Simulation summary

## K₂Zn₂Si₈O₁₉ in C2, #5, (100) face, outermost layer O, subsurface ZnSiO
DFT (r2SCAN) results
surface energy: 1.24 J/m²

## Ti₂InN MAX phase, (0001) face, outermost layer half a plane of In, subsurface Ti
DFT (r2SCAN) results
surface energy: 1.82 J/m²

## CdPd₃O₄ in Pm3̄n, #223, (100) face, outermost layer half a plane of CdPd₂, subsurface PdO₄
DFT (r2SCAN) results
surface energy: 1.64 J/m²

## SrPd₂Ge₂ in I4/mmm, #139, (101) face, outermost layer half a plane of Sr, subsurface Pd
DFT (r2SCAN) results
surface energy: 0.99 J/m²

## La₂O₂Se in P3̄m1, #164, (0001) face, outermost layer O, subsurface La
DFT (r2SCAN) results
surface energy: 0.91 J/m²

## CaTi₅O₁₁ in Pnma, #62, (110) face, outermost layer O, subsurface half a plane of Ti, 3 O, Ti, O, CaO₂, Ti, half a plane of Ti, O, 2 O, Ti and O
DFT (r2SCAN) results
surface energy: 1.26 J/m²

## montroydite (HgO), (010) face, outermost layer HgO, subsurface HgO
r2SCAN+rVV10 results
surface energy: 0.38 J/m²

## Mg₂Ag₂In in C2/c, #15, (201̄) face, outermost layer Mg, subsurface Ag₂In
DFT (r2SCAN) results
surface energy: 0.79 J/m²

## LuAlO₃ perovskite, (100) face, outermost layer 2 O, subsurface Lu
DFT (r2SCAN) results
surface energy: 1.77 J/m²

## V₂C in P3̄m1, #164, (0001) face, outermost layer V, subsurface C
DFT (r2SCAN) results
surface energy: 2.96 J/m²

## Tb2Si2O7 in P-1, (01-1) surface, ending in O over TbO2
DFT (r2SCAN) results
surface energy: 1.24 J/m²

## La₂BiCuS₅ in Pnma, #62, (001) face, outermost layer Cu, subsurface S
DFT (r2SCAN) results
surface energy: 0.68 J/m²